Within r²SCAN+rVV10, the reaction O-Mn(EtCp)* + H2 → O-MnH* + EtCpH (co-reactant's ligand exchange; following O-H* + Mn(EtCp)2 → O-Mn(EtCp)* + EtCpH; the grafted Mn is bonded to one O and one OH of the surface) on SiO2(101) surface (α-cristobalite) bearing 4.9 OH/nm² as single silanols (cell cross-section 1.63 nm² parallel to the surface) is found to have a d(H–C) at the TS (bond formed) of 1.32 Å, a d(Mn–H) at the TS (bond formed) of 1.76 Å, a transition-state interatomic distance of the H–H bond broken in the reaction of 1.17 Å, a TS bond length r(Mn–C), shortest of 5 bonds broken in the reaction of 2.34 Å, a length of the longest of 5 scissile Mn–C bonds in the TS geometry of 3.12 Å and a lower-bound estimate of the transition structure's imaginary frequency of 926 cm-1.
Within r²SCAN+rVV10, the reaction O-H* + Y(MeCp)3 → O-Y(MeCp)2* + MeCpH (first ligand exchange) on α-Al2O3(0001) bearing 15.3 bridging OH per nm² (hydroxylated) (calculated in a cell of 1.37 square nanometers) is found to have a TS bond length of the new H-C bond of 1.30 Å, a TS bond length of the new Y-O bond of 2.52 Å, a TS bond length of the scissile O-H bond of 1.43 Å, a Y-C distance at the transition state (a bond that the reaction breaks, shortest of 5) of 2.64 Å, a Y-C distance at the transition state (a bond that the reaction breaks, longest of 5) of 4.10 Å and a lower bound on the imaginary barrier frequency ω‡ of 861 cm-1.